DFT results

Calculations on vacancy-ordered double perovskite Rb2SnCl6 [Fm-3m] (+3% uniaxial strain along [110]) with AM05 yield an elastic strain energy of 1.072 meV/atom and a uniaxial stress (tension positive) of 0.358 GPa.
Calculations on MgZnO2 [No. 26] (applied [001]–[100] shear of +4.5%) with PBEsol yield an elastic strain energy of 3.190 meV/atom and a shearing stress of 1.911 GPa.